{"formula": "CrFeRh", "sg": "P-6m2", "xc": "r²SCAN", "formation energy [eV/atom]": 0.0}
{"formula": "rubidium metazirconate", "sg": "Cmcm", "xc": "r²SCAN", "electron effective mass [m_e]": 0.48}
{"formula": "C12H20Cl2PdS2", "sg": "P-1", "xc": "r2SCAN+rVV10", "hole mass (along a) [m_e]": 10}
{"formula": "ordered MgSe0.75S0.25", "sg": "R3m", "xc": "r2SCAN+rVV10", "bulk over shear modulus": 2.96, "longitudinal sound speed [km/s]": 5.04, "transverse sound speed [km/s]": 2.43, "mean sound speed [km/s]": 2.74, "Debye temperature [K]": 278, "minimum lattice thermal conductivity [W/(m K)]": 0.64}
{"formula": "C6H5NO5S", "sg": "P-1", "xc": "r2SCAN+rVV10", "energy above hull [meV/atom]": 213, "cohesive energy [eV/atom]": 5.00, "density [g/cm³]": 1.89}
{"formula": "Sc2MoGe2", "sg": "P4/mbm", "xc": "r²SCAN", "states at the Fermi level [per eV per atom]": 0.37}
{"formula": "Sc4Co2CuZn", "sg": "R-3m", "xc": "r²SCAN", "interband ε2 (0.5 eV)": 36, "interband ε2 (0.75 eV)": 23, "interband ε2 (1 eV)": 17, "interband ε2 (1.25 eV)": 14, "interband ε2 (1.5 eV)": 10, "interband ε2 (2 eV)": 17}
{"formula": "ordered Rb1.5K1.5Bi", "sg": "P3m1", "xc": "HSE", "calculated band gap [eV]": 0.3}